Calculations on a neutral Rb interstitial in RbSiH3 (P21/m) (30-atom cell, from the pure elements) with DFT-PBEsol yield a defect formation enthalpy ΔH$_{f}$ of 1.55 eV.